Calculations on the aqueous-phase oxidation of SiF3-SiH2SiH3 (a model cluster for silicon) by HO2⁻ at the Si-Si bond (stepwise oxidative pathway, 1 M etchant, 3 added explicit waters) with ωB97M-V/SMD//B3LYP-D4 (remark: this method missed its lab check; another path, with a much lower barrier, may be taken instead) yield an in vacuo electronic energy contribution to the free energy of activation at 25 °C of 138.5 kJ mol⁻¹, a ΔΔG‡_solv (continuum model, 25 °C) of -66.0 kJ mol⁻¹, a ZPE contribution to ΔG‡ at 25 °C of -14.3 kJ mol⁻¹, a thermal contribution to the activation enthalpy (excluding zero-point energy) at 25 °C of -5.1 kJ mol⁻¹ and a ΔG‡ − ΔH‡ at 25 °C (entropic term, −TΔS‡) of 11.5 kJ mol⁻¹.